## Hf4TiZn5 (space group P4/mmm), (101) surface, 9.5 Å film
HISS results
calculated band gap E$_g$: 0.0 eV

## IrZr (space group No. 63), (001) slab, 8.6 Å slab
hybrid DFT (HSE06) results
calculated band gap E$_g$: 0.0 eV